Simulation summary

MgZrCu (P4/nmm), on the lattice of MgZrAg
functional: HSE06
theoretical E$_g$: 0.0 eV